HSE gives C on Si's site next to interstitial K in alpha-quartz SiO2 [P3221] a binding energy Eb (isolated defects minus complex) for (C_Si–K_i) (q = +2) formed from C_Si (q = +1) + K_i (q = +1) of 0.10 eV, a binding energy Eb (isolated defects minus complex) for (C_Si–K_i) (q = +1) formed from C_Si (q = 0) + K_i (q = +1) of 0.25 eV and a binding energy Eb (isolated defects minus complex) for (C_Si–K_i) (q = 0) formed from C_Si (q = 0) + K_i (q = 0) of 2.35 eV.

PBE0 predicts that a pair made of Mg substituting for Hf and Mg substituting for Hf in polar orthorhombic hafnium oxide [Pca21] (remark: the host may rearrange around Mg_Hf(0)) has a binding energy Eb (isolated defects minus complex) for (Mg_Hf–Mg_Hf) (q = -2) formed from Mg_Hf (q = -2) + Mg_Hf (q = 0) of 1.10 eV.